Simulation summary

## tetragonal Pd6VY (P4/mmm)
r²SCAN results
formation energy: -0.6 eV/atom

## monoclinic Rh2SrSb2 (C2/m)
r²SCAN results
formation energy: -0.8 eV/atom

## trigonal ZnRu2Sc3 (P-3m1)
r²SCAN results
formation energy: -0.6 eV/atom

## Sr6Y3Cu8FeO22 (P2/m)
r2SCAN+U results
formation energy: -2.2 eV/atom